Calculations on SrCu₂O₃ (#65) with r²SCAN yield a density of 5.50 g/cm³ and an energy above competing phases of -1 meV/atom.